Crystal & Space group & Case & Theory & Remark & Result \\
\hline
C1 N4 Ti3 V2 & R-3m & [11-20] axis strained uniaxially by -2.4% & MACE-MPA-0 (machine-learned potential) & - & energy relative to the unstrained cell 5.050 meV/atom; uniaxial stress, positive in tension -7.337 GPa \\
Al1 Ga1 P2 & P-4m2 & (001)-plane biaxial strain: +0.5% & RPBE & - & energy relative to the unstrained cell 0.426 meV/atom; mean in-plane stress, positive in tension 0.629 GPa \\
CaF2-type CoSi$_2$ & - & [111] axis strained uniaxially by +1.2% & GFN1-xTB (tight binding) & - & energy relative to the unstrained cell 0.876 meV/atom; uniaxial stress, positive in tension 1.665 GPa \\
CsCl-type VRu & - & (001)-plane biaxial strain: +1% & SevenNet-l3i5 (machine-learned potential) & - & energy relative to the unstrained cell 2.158 meV/atom; mean in-plane stress, positive in tension 2.549 GPa \\
tetragonal BaTiO$_3$ & - & (001)-plane biaxial strain: +1% & PBEsol+U & doubtful & energy relative to the unstrained cell 2.253 meV/atom; mean in-plane stress, positive in tension 3.006 GPa \\
O4 Si1 Ti1 & P6$_3$mc & (0001)-plane biaxial strain: +1% & rigid-ion Morse (force field) & - & energy relative to the unstrained cell 2.295 meV/atom; mean in-plane stress, positive in tension 1.864 GPa \\
O6 Pb2 Sn1 Ti1 & P4mm & (110)-plane biaxial strain: +3.6% & MACE-MPA-0 (machine-learned potential) & - & energy relative to the unstrained cell 18.40 meV/atom; mean in-plane stress, positive in tension 5.476 GPa \\
ZnSnO3 & R32 & -3.6% biaxial strain in the (0001) plane & SevenNet-l3i5 (machine-learned potential) & - & energy relative to the unstrained cell 29.73 meV/atom; mean in-plane stress, positive in tension -11.49 GPa \\
SiGe & Pmma & +1.2% biaxial strain in the (100) plane & GFN1-xTB (tight binding) & - & energy relative to the unstrained cell 3.108 meV/atom; mean in-plane stress, positive in tension 1.756 GPa \\
cubic InP & F-43m & (001)-plane biaxial strain: +1% & DFT-PBEsol & - & energy relative to the unstrained cell 1.167 meV/atom; mean in-plane stress, positive in tension 0.871 GPa \\
Cl4 Pd1 Rb2 & P4/mmm & (001)-plane biaxial strain: +2.4%, cell clamped out of plane & PET-MAD-S 1.6 (machine-learned potential) & - & energy relative to the unstrained cell 3.453 meV/atom; mean in-plane stress, positive in tension 0.661 GPa \\
Ge1 Mg1 O4 Zn1 & Imma & [100] axis strained uniaxially by -1% & MACE-MPA-0 (machine-learned potential) & - & energy relative to the unstrained cell 0.668 meV/atom; uniaxial stress, positive in tension -1.958 GPa \\